Computed values

r²SCAN+rVV10 predicts that a 6-atom nickel cluster supported on monolayer PtSe₂ in the 1T phase (most favorable lying-down configuration) (remark: the flat form isn't level) has a minimum intra-cluster Ni-Ni bond length of 2.32 Å, a closest contact with a surface Se atom of 2.20 Å, a cluster net charge from Bader analysis of 1.07 e, a Hirshfeld net spin population N↑ − N↓ of the cluster of 3.4 μ_B and a binding energy of the cluster to the surface, relative to the free cluster in the same frozen geometry (positive if bound) of 6.37 eV.
r²SCAN+rVV10 predicts that a 4-atom Ni cluster on β-Si3N4(10-10) with 4.5 NH2 and 4.5 NH per nm² (lowest flat-lying form) (remark: a lower flat form between the capping groups may have been missed) has a minimum intra-cluster Ni-Ni bond length of 2.22 Å, a closest contact with a surface N atom of 1.94 Å, a cluster net charge from Bader analysis of -0.09 e, a Hirshfeld net spin population N↑ − N↓ of the cluster of 3.9 μ_B and a binding energy of the cluster to the surface, relative to the free cluster in the same frozen geometry (positive if bound) of 3.56 eV.